Calculated properties

Within LDA, Sn9Si in R3m is found to have a theoretical bandgap of 0.00 eV.